DFT results

r²SCAN+U run on CrHfSnO6 (space group P-31c) finished: modulus of the hafnium nuclear quadrupole coupling e²Qq/h = 1324 MHz, highest nuclear quadrupole resonance frequency of hafnium = 284 MHz, Sn-site V_zz = 0.041 ×10²¹ V/m², electric field gradient asymmetry η at the tin nucleus = 0.00, O-site V_zz = 7.79 ×10²¹ V/m², electric field gradient asymmetry η at the oxygen nucleus = 0.43
DFT-r2SCAN run on VZnAl2 (space group P4/mmm) finished: modulus of the zinc nuclear quadrupole coupling e²Qq/h = 9.46 MHz, highest nuclear quadrupole resonance frequency of zinc = 2.82 MHz, Al-site V_zz = 1.98 ×10²¹ V/m², electric field gradient asymmetry η at the aluminum nucleus = 0.23, modulus of the aluminum nuclear quadrupole coupling e²Qq/h = 7.03 MHz, highest nuclear quadrupole resonance frequency of aluminum = 2.09 MHz
DFT-r2SCAN run on HfCuGeAs (space group P4/nmm) finished: modulus of the copper nuclear quadrupole coupling e²Qq/h = 7.57 MHz, highest nuclear quadrupole resonance frequency of copper = 3.78 MHz, Ge-site V_zz = -14.5 ×10²¹ V/m², electric field gradient asymmetry η at the germanium nucleus = 0.00, modulus of the germanium nuclear quadrupole coupling e²Qq/h = 68.5 MHz, highest nuclear quadrupole resonance frequency of germanium = 11.4 MHz
DFT-r2SCAN run on LaCrO4Br (space group C2/m) finished: modulus of the chromium nuclear quadrupole coupling e²Qq/h = 11.8 MHz, highest nuclear quadrupole resonance frequency of chromium = 6.00 MHz, Br-site V_zz = 7.26 ×10²¹ V/m², electric field gradient asymmetry η at the bromine nucleus = 0.17, modulus of the bromine nuclear quadrupole coupling e²Qq/h = 54.2 MHz, highest nuclear quadrupole resonance frequency of bromine = 27.2 MHz
r²SCAN+rVV10 run on CsPdHBr6 (space group P-1) finished: modulus of the hydrogen nuclear quadrupole coupling e²Qq/h = 0.032 MHz, highest nuclear quadrupole resonance frequency of hydrogen = 0.026 MHz
DFT-r2SCAN run on SrGa3Al4 (space group P4/mmm) finished: modulus of the aluminum nuclear quadrupole coupling e²Qq/h = 5.19 MHz, highest nuclear quadrupole resonance frequency of aluminum = 1.52 MHz
DFT-r2SCAN run on Sr2MgZn3In4 (space group P-4m2) finished: modulus of the magnesium nuclear quadrupole coupling e²Qq/h = 3.52 MHz, highest nuclear quadrupole resonance frequency of magnesium = 1.06 MHz
r²SCAN+rVV10 run on K2HfSeS2 (space group Cmcm) finished: modulus of the sulfur nuclear quadrupole coupling e²Qq/h = 0.356 MHz, highest nuclear quadrupole resonance frequency of sulfur = 0.195 MHz